Task: estimate the PBEsol result for SnPbGe₄Si₁₀ (Amm2) (+0.75% biaxial strain in the (010) plane).
Answer: volume 22.7 Å^3/atom